DFT results

According to transition-state theory on r2SCAN+rVV10, the reaction Ru(EtCp)2 → C14H17Ru* + H* (by C-H scission; Ru(EtCp)2 = bis(ethylcyclopentadienyl)ruthenium) at a full inhibitor layer of 1,2,4-triazole (bound by triazole → C2H3N3*; 3.8 per nm²), less one molecule per cell, on bare Ru(0001) (1.57 nm² cell, gas at 10 Pa) (remark: not checked against measurements; assumes that the H is carried off; with estimated vibrations) has a log10 of the net rate per site in s⁻¹, ignoring competing reactions (150 °C) of 4.2, a log10 of the net rate per site in s⁻¹, ignoring competing reactions (250 °C) of 4.1 and a log10 of the net rate per site in s⁻¹, ignoring competing reactions (350 °C) of 4.1.
According to transition-state theory on r2SCAN+rVV10, the reaction [C5H7O2]* + Ru(dmpd)2 → dmpd* + [C5H7O2]Ru(dmpd) (Ru(dmpd)2 = bis(2,4-dimethylpentadienyl)ruthenium) at a full inhibitor layer of acetylacetone (enol) (bound by Hacac + NH2* → C5H7O2* + NH3; 3.4 per nm²) on amorphous Si3N4 with 4.3 NH2 and 4.3 NH per nm² (1.16 nm² cell, gas at 10 Pa) (remark: not checked against measurements; from a constrained structure, not a true saddle; its edge-sharing tetrahedra may be unusually reactive; one patch of a glass that a learned potential made; the final products' energy is unknown; the slab has a lower form; with estimated vibrations) has a log10 of the net rate per site in s⁻¹, ignoring competing reactions (150 °C) of -87.6, a log10 of the net rate per site in s⁻¹, ignoring competing reactions (250 °C) of -71.3 and a log10 of the net rate per site in s⁻¹, ignoring competing reactions (350 °C) of -60.2.
At the transition-state theory on optB88-vdW//r2SCAN+rVV10 level, the reaction O-H* + Ru(tmm)(CO)3 → O-Ru(CO)3(tmm·H)* (Ru(tmm)(CO)3 = tricarbonyl(trimethylenemethane)ruthenium) on SiOCH model surface of methylated a-SiO2 (2.8 Si-CH3/nm², 1.4 OH/nm²) (1.45 nm² cell, gas at 10 Pa) (remark: r2SCAN+rVV10 missed its lab check on sticking probabilities; one patch of a glass that a learned potential made; the product can fall back, so it assumes a further step that takes 1 s; the saddle may be that of another motion; the slab may have a lower form) shows a log10 of the net rate per site in s⁻¹, ignoring competing reactions (150 °C) of -4.0, a log10 of the net rate per site in s⁻¹, ignoring competing reactions (250 °C) of -5.0, a log10 of the net rate per site in s⁻¹, ignoring competing reactions (350 °C) of -6.4 and a log10 of the net rate per site in s⁻¹, ignoring competing reactions (450 °C) of -7.4.
According to transition-state theory on optB88-vdW//r2SCAN+rVV10, the reaction [C4H12NSi]* + Mo(MeCp)(CO)2(NO) → [C4H12NSi]Mo(MeCp)(CO)(NO)* + CO (Mo(MeCp)(CO)2(NO) = dicarbonyl(methylcyclopentadienyl)(nitrosyl)molybdenum) at a full inhibitor layer of bis(dimethylamino)dimethylsilane (bound by SiMe2(NMe2)2 + H* → SiC4H12N* + C2H7N; 1.8 per nm²), less one molecule per cell, on OH-terminated amorphous Al2O3 (7.2 OH nm⁻²) (1.11 nm² cell, gas at 10 Pa) (remark: not checked against measurements; an unconfirmed saddle; one patch of a glass that a learned potential made; the slab has a lower form; with estimated vibrations) has a log10 of the net rate per site in s⁻¹, ignoring competing reactions (150 °C) of -13.2, a log10 of the net rate per site in s⁻¹, ignoring competing reactions (250 °C) of -11.1 and a log10 of the net rate per site in s⁻¹, ignoring competing reactions (350 °C) of -9.7.
At the transition-state theory on r2SCAN+rVV10 level, the reaction MoO2Cl2 → MoO2Cl* + Cl* at a full inhibitor layer of butanal (bound by butanal → C4H7O* + ½ H2; 4.0 per nm²) on bare W(110) (1.48 nm² cell, gas at 10 Pa) (remark: not checked against measurements; the product can fall back, so it assumes a further step that takes 1 s; with estimated vibrations) shows a log10 of the net rate per site in s⁻¹, ignoring competing reactions (250 °C) of -2.3, a log10 of the net rate per site in s⁻¹, ignoring competing reactions (400 °C) of -4.4 and a log10 of the net rate per site in s⁻¹, ignoring competing reactions (550 °C) of -6.1.
According to transition-state theory on rev-vdW-DF2//r2SCAN+rVV10, the reaction [C8H17S]* + Ru(tmm)(CO)3 → [C8H17S]Ru(tmm)(CO)2* + CO (Ru(tmm)(CO)3 = tricarbonyl(trimethylenemethane)ruthenium) at a full inhibitor layer of 1-octanethiol (bound by OctSH → C8H17S* + ½ H2; 6.1 per nm²) on bare (111) face of copper (1.48 nm² cell, gas at 10 Pa) (remark: not checked against measurements; from a constrained structure, not a true saddle; the final products' energy is unknown; with estimated vibrations) has a log10 of the net rate per site in s⁻¹, ignoring competing reactions (150 °C) of -110.5, a log10 of the net rate per site in s⁻¹, ignoring competing reactions (250 °C) of -89.5 and a log10 of the net rate per site in s⁻¹, ignoring competing reactions (350 °C) of -75.2.
According to transition-state theory on r2SCAN+rVV10, the reaction Hhfac → hfac* + H* (by O-H scission; Hhfac = hexafluoroacetylacetone (enol)) on bare (110) face of molybdenum (1.12 nm² cell, gas at 10 Pa) (remark: this method missed its lab check on sticking probabilities; a lower path may exist; with estimated vibrations) has a log10 of the net rate per site in s⁻¹, ignoring competing reactions (150 °C) of 3.7, a log10 of the net rate per site in s⁻¹, ignoring competing reactions (250 °C) of 4.2, a log10 of the net rate per site in s⁻¹, ignoring competing reactions (350 °C) of 4.2 and a log10 of the net rate per site in s⁻¹, ignoring competing reactions (450 °C) of 4.1.
At the transition-state theory on ωB97M-V//r2SCAN+rVV10 level, the reaction [CH3S]* + HfCp(NMe2)3 → NMe2* + [CH3S]Hf(C5H5)(NMe2)2 (HfCp(NMe2)3 = (cyclopentadienyl)tris(dimethylamido)hafnium) at a full inhibitor layer of methanethiol (bound by MeSH + OH* → CH3S* + H2O; 3.3 per nm²) on OH-terminated amorphous HfO2 (6.7 OH nm⁻²) (1.19 nm² cell, gas at 10 Pa) (remark: not checked against measurements; from a constrained structure, not a true saddle; one patch of a glass that a learned potential made; the true top may be higher; with estimated vibrations) shows a log10 of the net rate per site in s⁻¹, ignoring competing reactions (150 °C) of -1.9, a log10 of the net rate per site in s⁻¹, ignoring competing reactions (250 °C) of -2.9 and a log10 of the net rate per site in s⁻¹, ignoring competing reactions (350 °C) of -3.6.